| compound | space group | functional | remark | result |
|---|---|---|---|---|
| RhAl | Pm-3m | r2SCAN + defect scattering theory | not checked against measurements; may not be converged with the cell's size | dilute-limit residual resistivity increase per at.% of excess Rh, off-stoichiometry accommodated by vacancies on the Al sublattice 9.74 uOhm cm; dilute-limit residual resistivity increase per at.% of excess Al, off-stoichiometry accommodated by vacancies on the Rh sublattice 10.4 uOhm cm |
| RhSi | #198 | r2SCAN + defect scattering theory | not checked against measurements; only the initial slope, as a whole at.% may add far less; may not be converged with the cell's size | dilute-limit residual resistivity increase per at.% of excess Rh, off-stoichiometry accommodated by vacancies on the Si sublattice 1140 uOhm cm |